DFT results

Compound; Space group; Case; Functional; Remark; Result
(001)-oriented CuHg2InSe4 surface; No. 8; outermost layer half a plane of Cu, subsurface Hg; r²SCAN+rVV10; -; electron work function 3.78 eV
HfZrO4; Pc; Sr on Hf's site next to W on Hf's site, an ordered alloy; HSE06; -; "metastable E(+1/0) - E_VBM 0.78 eV; metastable E_CBM - E(+1/0) 4.80 eV; metastable E(-3/-4) - E_VBM 5.22 eV; metastable E_CBM - E(-3/-4) 0.37 eV"
(001)-oriented Ba4O10Ti3 surface; No. 139; outermost layer BaO, subsurface TiO2, from the bulk band edges; r2SCAN; -; IP 3.12 eV
wurtzite GaN; P63mc; Sc on Ga's site next to interstitial Be; HSE06; -; pairing energy (Sc_Ga^0 + Be_i^+2 → (Sc_Ga-Be_i)^+2, positive means attraction) 0.43 eV
BeLiN; No. 14; C_N center; HSE06; -; "E(+1/0) - E_VBM 0.64 eV; E_CBM - E(+1/0) 3.26 eV; E(0/-1) - E_VBM 1.88 eV; E_CBM - E(0/-1) 2.02 eV"
SnxIr1−xO2 (x = 0.75); No. 136; random solid solution; r2SCAN; Its Ir was calculated without spin, though such an ion may have a moment. In our three tests the state with spin was the lower, so these values may be a wrong state's; "mean Sn–O NN distance 2.06 Å; mean Ir–O NN distance 2.01 Å"
BiO6SbSn; No. 163; Nb_Sn center; r²SCAN with HSE06 band edges; -; emission linewidth at 300 K for hole capture by the 0 charge state 0.60 eV
(102)-oriented BeCdS2 surface; No. 122; outermost layer S, subsurface Cd2Be2S2, from the bulk band edges; HSE06; -; electron affinity 3.31 eV
monoclinic ZrO2; P21/c; W on Zr's site; HSE06; -; "net spin moment at charge +2 0 μB; net spin moment at charge +1 1 μB; net spin moment at charge 0 2 μB; net spin moment at charge -1 3 μB"
BxGa1−xN (x = 0.969); No. 216; random solid solution; HSE06; -; "calculated band-gap energy (incl. SOC) 5.71 eV; calculated band gap bowing parameter 1.44 eV"
(100)-oriented BLa3N2O3 surface; No. 62; outermost layer O, subsurface O and O, from the bulk band edges; HSE06; -; IP 4.99 eV
alpha-Mg2V2O7; P21/c; Si on V's site, site 4e at 0.19 0.02 0.81; HSE06; further charges may be stable; "E(0/-1) - E_VBM 1.25 eV; E_CBM - E(0/-1) 3.54 eV"
Dy2ZnS4; Pnma; Mg on Dy's site, site 4a at 0 0 0; r²SCAN with HSE06 band edges; 4f levels left out; "E(+3/0) - E_VBM 0.30 eV; E_CBM - E(+3/0) 3.03 eV; E(0/-1) - E_VBM 0.43 eV; E_CBM - E(0/-1) 2.89 eV"
(010)-oriented Al4La2Pt3Si2 surface; No. 65; outermost layer half a plane of La, subsurface Pt; r2SCAN; -; electron work function 2.04 eV
(01-12)-oriented C5Hf8N3 surface; No. 166; outermost layer Hf4C3N, subsurface Hf4C2N2; r2SCAN; -; electron work function 3.07 eV
(102)-oriented stannite Ag2CdS4Sn surface; -; outermost layer Ag2CdS4Sn, subsurface Ag2CdS4Sn, from the bulk band edges; r²SCAN+rVV10; -; electron affinity 5.31 eV
(100)-oriented Cr2CuNiO8 surface; No. 12; outermost layer O, subsurface O and Cr; r²SCAN+U; -; γ_surf 0.71 J m-2
GaxB1−xN (x = 0.923); No. 216; random solid solution; r2SCAN; -; "ΔH_mix 67.6 meV per atom; enthalpic interaction parameter 1.904 eV per shared site; volumetric mass density 6.05 g/cm3; excess volume relative to Vegard's law 0.1 %"
As2Ca2Mg; No. 36; Ca_i center; r²SCAN+rVV10 with HSE06 band edges; further charges may be stable; "E(+2/+1) - E_VBM 1.71 eV; E_CBM - E(+2/+1) 0.19 eV"
iron monoselenide; No. 13; -; HSE06; -; calculated electronic band gap of a single layer 1.04 eV
InGa3O6; Cm; F on O's site, site 2a at 0.99 0 0.68; HSE06; The perfect crystal gains by a distortion that a defect or a carrier set off in another calculation, so it is probably unstable at 0 K, and these numbers are for the undistorted form; "E(+1/0) - E_VBM 3.33 eV; E_CBM - E(+1/0) 0.02 eV"
(0001)-oriented B2CaRh3 surface; No. 191; outermost layer half a plane of Rh, subsurface CaB2; r2SCAN; -; electron work function 3.71 eV
(010)-oriented Mn2Nb2O7 surface; No. 12; outermost layer Mn, subsurface 2 O, from the bulk band edges; HSE06; -; electron affinity 3.03 eV
BaYCuSe3; Cmcm; (130) surface, ending in Cu over Ba, from the bulk band edges; r²SCAN+rVV10; -; IP 4.08 eV